First-principles data

According to PBE0-D3(BJ)//ωB97X-D3(BJ), the gas-phase ion-pair formation e⁻ + CuClBr → CuCl⁺ + Br⁻ + e⁻ (remark: not checked against measurements) has a thermochemical threshold energy at 0 K of 9.01 eV.

According to ωB97M-V//ωB97X-D3(BJ), the CFBr₂ + Cl⁺ + 2e⁻ channel in the electron ionization of gas-phase CFClBr₂ has a thermochemical threshold energy at 0 K of 16.22 eV.

According to r²SCAN-D4//ωB97X-D3(BJ), the electron-attachment-induced cleavage of vapor-phase CuClBr into neutral CuBr and the atomic chlorine anion (remark: not checked against measurements; the double hybrid and the other functionals disagree) has a thermochemical threshold energy at 0 K of -0.35 eV.

According to ωB97M-V//ωB97X-D3(BJ), the gas-phase dissociative electron attachment e⁻ + nPrOH → nPr + OH⁻ (parent molecule: 1-propanol) (remark: not checked against measurements) has a thermochemical threshold energy at 0 K of 2.27 eV.

According to B2GP-PLYP-D3(BJ)//ωB97X-D3(BJ), the gas-phase dissociative electron attachment e⁻ + EtCpH → EtCp + H⁻ (parent molecule: 1-ethylcyclopentadiene) (remark: not checked against measurements) has a thermochemical threshold energy at 0 K of 2.85 eV.

According to ωB97M-V//ωB97X-D3(BJ), the gas-phase dissociative ionization e⁻ + GeCl(OMe) → GeCl + OCH3⁺ (rearranged) + 2 e⁻ (remark: not checked against measurements) has a thermochemical threshold energy at 0 K of 11.04 eV.

At the ωB97M-V//ωB97X-D3(BJ) level, the gas-phase dissociative electron attachment e⁻ + GeCl3(Me-amd) → GeCl3⁻ + Me-amd (Me-amd: N,N'-dimethylacetamidinato) (remark: not checked against measurements) shows a thermochemical threshold energy at 0 K of -0.57 eV.

According to r²SCAN-D4//ωB97X-D3(BJ), gas-phase As(NH₂)⁺ production via e⁻ + As(NH₂)₂ → As(NH₂)⁺ + NH₂ + 2e⁻ (remark: not checked against measurements) has a thermochemical threshold energy at 0 K of 10.30 eV.

According to B2GP-PLYP-D3(BJ)//ωB97X-D3(BJ), the gas-phase dissociative ionization e⁻ + TeEtCl → TeCl + C2H5⁺ + 2 e⁻ (remark: not checked against measurements) has a thermochemical threshold energy at 0 K of 10.24 eV.

According to ωB97M-V//ωB97X-D3(BJ), the gas-phase ion-pair dissociation e⁻ + RuO₃ → RuO₂⁺ + O⁻ + e⁻ (remark: not checked against measurements; unsure, as CCSD(T) disagrees) has a thermochemical threshold energy at 0 K of 12.48 eV.

According to CCSD(T)//ωB97X-D3(BJ), the gas-phase ion-pair formation e⁻ + ZrS → Zr⁺ + S⁻ + e⁻ (remark: not checked against measurements; some of this molecule's thresholds have a large triples correction; a ground state's spin is unsure; an atom's spin-orbit lowering may be too small) has a thermochemical threshold energy at 0 K of 10.16 eV.

At the r²SCAN-D4//ωB97X-D3(BJ) level, the gas-phase ion-pair process e⁻ + SnF₂(OH)₂ → SnF₂(OH)⁺ + OH⁻ + e⁻ (remark: not checked against measurements) shows a thermochemical threshold energy at 0 K of 11.35 eV.

According to B2GP-PLYP-D3(BJ)//ωB97X-D3(BJ), the gas-phase ion-pair formation e⁻ + RuCl(CO) → Ru(CO)⁺ + Cl⁻ + e⁻ (remark: not checked against measurements; a ground state's spin is unsure) has a thermochemical threshold energy at 0 K of 7.63 eV.

At the CCSD(T)//ωB97X-D3(BJ) level, the gas-phase electron-impact dissociative ionization e + CHFCl → CHCl⁺ + F + 2e (remark: not checked against measurements) shows a thermochemical threshold energy at 0 K of 13.91 eV.

At the PBE0-D3(BJ)//ωB97X-D3(BJ) level, the gas-phase ion-pair formation e⁻ + 1-C4F8 → C2F5⁺ + C2F3⁻ + e⁻ (parent molecule: octafluoro-1-butene) (remark: not checked against measurements) shows a thermochemical threshold energy at 0 K of 11.53 eV.

At the r²SCAN-D4//ωB97X-D3(BJ) level, the gas-phase dissociative electron attachment e⁻ + GaH(NMe3) → Ga(NMe3) + H⁻ (remark: not checked against measurements) shows a thermochemical threshold energy at 0 K of 2.14 eV.

According to PBE0-D3(BJ)//ωB97X-D3(BJ), the gas-phase dissociative ionization e⁻ + MoCl4(PMe3)2 → MoCl3(PMe3)2 + Cl⁺ + 2 e⁻ (remark: not checked against measurements) has a thermochemical threshold energy at 0 K of 16.17 eV.

At the PBE0-D3(BJ)//ωB97X-D3(BJ) level, the gas-phase dissociative ionization e⁻ + SnMe2Cl2 → SnMeCl2 + CH3⁺ + 2 e⁻ (remark: not checked against measurements) shows a thermochemical threshold energy at 0 K of 12.80 eV.

According to r²SCAN-D4//ωB97X-D3(BJ), the gas-phase dissociative ionization e⁻ + (SiMeCl2)2 → CH3SiCl2SiCl2CH2⁺ (rearranged) + H + 2 e⁻ (parent molecule: 1,1,2,2-tetrachloro-1,2-dimethyldisilane) (remark: not checked against measurements) has a thermochemical threshold energy at 0 K of 10.05 eV.

At the CCSD(T)//ωB97X-D3(BJ) level, the SOCl⁻ + O dissociation channel of electron attachment to an isolated SO₂Cl molecule (remark: not checked against measurements; a ground state's spin is unsure) shows a thermochemical threshold energy at 0 K of 1.73 eV.

At the B2GP-PLYP-D3(BJ)//ωB97X-D3(BJ) level, gas-phase Pt(CO)(PH₃)⁺ production via e⁻ + Pt(CO)₂(PH₃) → Pt(CO)(PH₃)⁺ + CO + 2e⁻ (remark: not checked against measurements) shows a thermochemical threshold energy at 0 K of 9.21 eV.

According to B2GP-PLYP-D3(BJ)//ωB97X-D3(BJ), the gas-phase dissociative ionization e⁻ + Cu(dmap)2 → Cu(dmap)⁺ + dmap + 2 e⁻ (dmap: 1-dimethylamino-2-propoxo) (remark: not checked against measurements) has a thermochemical threshold energy at 0 K of 10.94 eV.

At the r²SCAN-D4//ωB97X-D3(BJ) level, the gas-phase dissociative electron attachment e⁻ + PH2(OiPr) → PH2⁻ + OiPr (remark: not checked against measurements) shows a thermochemical threshold energy at 0 K of 1.98 eV.

According to r²SCAN-D4//ωB97X-D3(BJ), the gas-phase DEA channel GeH₂(NH₂) + e⁻ → GeH₂⁻ + NH₂ (remark: not checked against measurements) has a thermochemical threshold energy at 0 K of 1.34 eV.

According to B2GP-PLYP-D3(BJ)//ωB97X-D3(BJ), the gas-phase dissociative ionization e⁻ + Rh(CO) → Rh⁺ + CO + 2 e⁻ (remark: not checked against measurements; an atom's spin-orbit lowering may be too small) has a thermochemical threshold energy at 0 K of 9.74 eV.

According to ωB97M-V//ωB97X-D3(BJ), the gas-phase ion-pair formation e⁻ + YCl2I → YClI⁺ + Cl⁻ + e⁻ (remark: not checked against measurements) has a thermochemical threshold energy at 0 K of 8.30 eV.

According to ωB97M-V//ωB97X-D3(BJ), the Si₂H₅ + Cl⁺ + 2e⁻ channel in the electron ionization of gas-phase Si₂H₅Cl (parent molecule: chlorodisilane) (remark: not checked against measurements) has a thermochemical threshold energy at 0 K of 17.56 eV.

At the ωB97M-V//ωB97X-D3(BJ) level, the gas-phase dissociative electron attachment e⁻ + Sn(tBu)(NMe2) → Sn(NMe2)⁻ + tBu (remark: not checked against measurements) shows a thermochemical threshold energy at 0 K of 1.28 eV.

At the PBE0-D3(BJ)//ωB97X-D3(BJ) level, the gas-phase dissociative ionization e⁻ + HfCp2F2 → HfCp2F⁺ + F + 2 e⁻ (remark: not checked against measurements) shows a thermochemical threshold energy at 0 K of 11.89 eV.

At the PBE0-D3(BJ)//ωB97X-D3(BJ) level, the gas-phase electron-impact dissociative ionization e + SiF₂Cl → SiFCl⁺ + F + 2e (remark: not checked against measurements) shows a thermochemical threshold energy at 0 K of 14.55 eV.

According to r²SCAN-D4//ωB97X-D3(BJ), the gas-phase dissociative electron attachment e⁻ + Sc(MeCp)3 → Sc(MeCp)2 + MeCp⁻ (remark: not checked against measurements) has a thermochemical threshold energy at 0 K of 1.37 eV.

At the ωB97M-V//ωB97X-D3(BJ) level, the gas-phase dissociative ionization e⁻ + NEtMe2 → NEtMe + CH3⁺ + 2 e⁻ (parent molecule: ethyldimethylamine) shows a thermochemical threshold energy at 0 K of 12.97 eV.